Calculated properties

* L12 Ru3Nb, Cr substituting for Ru, 1/24 substitution: DFT (PBEsol) (remark: doubtful) net spin moment of the cell 1.514 μB
* rhombohedral Zn4AgAu3 in No. 166: MACE-MPA-0 (machine-learned potential) volume 16.1 Å³/atom
* cubic Ni2GeO4 (nickel germanate) in No. 227, Ta substituting for Ge, 1/4 substitution: DFT (PBEsol) substitution energy -2.57 eV
* D03 Fe3Ge, Ni substituting for Ge, 1/8 substitution: DFT (PBEsol) density of states within about 0.4 eV of the Fermi level 0.975 states/eV per atom, spin polarisation near the Fermi level -9.31 %, net spin moment of the cell 43.83 μB, largest spin moment on one atom 2.505 μB